DFT results

HSE predicts that CuSrTeF (space group P4/nmm, No. 129) (-2.4% uniaxial strain along [100]) has a calculated E_g of 2.5 eV.
GGA-PBEsol gives ordered Cd0.25Mg0.75S0.25Te0.75 (space group R3m, No. 160) a lowest optical-branch frequency at the BZ center (negative for an imaginary mode) of 46.10 cm-1, a direction-averaged optical dielectric constant of 5.986 and a static refractive index n(0) averaged over directions of 2.447.
HSE gives ZrYB4 (space group P6/mmm, No. 191) an elastic stiffness coefficient c33 of 418.3 GPa, an elastic stiffness coefficient c44 of 219.5 GPa, a Voigt-Reuss-Hill Poisson ratio ν_VRH of 0.115, a longitudinal wave velocity of the polycrystalline aggregate of 9.392 km s⁻¹, a transverse wave speed c_T in a polycrystalline solid of 6.195 km s⁻¹ and a Debye temperature derived from elastic moduli of 907.5 K.
HSE gives Zr3Mg2O8 (space group C2/m, No. 12) a lowest optical-branch frequency at the BZ center (negative for an imaginary mode) of 99.28 cm-1.
LDA (VWN) predicts that NiWTi2 (space group Fm-3m, No. 225) (+1% uniaxial strain along [001]) has a density of states within about 0.2 eV of the Fermi energy of 0.520 states/eV per atom and an avg. Fermi velocity v_F of 3.034 10⁵ m/s.
r²SCAN gives SnHg3SeTe3 (space group P4/mmm, No. 123) a crystal density of 8.738 g/cm^3, an average nearest-neighbor distance of 2.920 Å, an a-axis length of 4.323 Å, a lattice constant c of 12.02 Å and a mean distance d_avg of the 6 nearest atoms from the Hg site of 3.031 Å.
r2SCAN+rVV10 predicts that Pb3Pt2Se2Te3 (space group R3m, No. 160) has a density of states within about 0.2 eV of the Fermi energy of 0.337 states/eV per atom.
rVV10 predicts that PbZr2GeS6Se2 (space group Cm, No. 8) (at 6 GPa) (remark: without LO-TO splitting) has an ω_max(Γ) of 494 cm-1.